{"compound": "hydroxylated monoclinic HfO2(-111) slab carrying 2.3 terminal OH groups, 2.3 bridging OH groups and 2.3 H2O molecules per square nanometer of surface", "system": "surface Hf atom (bonded to 6 O, and to O of the adsorbate; 2.0 Å below the adsorbate-free surface's top heavy atom) beside intact adsorbed iPrOH, 0.76 nm⁻² coverage", "method": "HSE06 ΔSCF on r2SCAN+rVV10 geometries", "remark": "its lab check passed, but had no case like this; less sure for a transition metal in a compound", "Hf 4f7/2 binding energy shift relative to the substrate peak [eV]": 0.31}